First-principles data

Compound; Symmetry; Case; Method; Workfunction [eV]
yttrium bismuth selenide YBiSe; P4/nmm, #129; (100) surface, 10.6 Å thin film; HSE06 hybrid DFT; 4.71